DFT results

With PBEsol ΔSCF on r2SCAN+rVV10 geometries, we obtain for a surface O atom (bonded to H and Si, and to Al of the adsorbate; level with the adsorbate-free surface's top heavy atom) beside the adsorbed product of the step O-AlMe(OiPr)* + H2O → O-Al(OH)(OiPr)* + CH4 (earlier: AlMe2(OiPr) monomer binds at O-H and loses Me as CH4) on α-cristobalite SiO2(101) with 4.9 Q³ silanols/nm² (adsorbate coverage of 0.61 per nm²) (remark: its lab check passed, but had no case like this; the product may have lower forms) an O 1s binding energy (referenced to the vacuum level of the adsorbate-free surface, calibrated to one measured line) of 540.04 eV and an O 1s relative binding energy (substrate line set to zero) of 2.10 eV.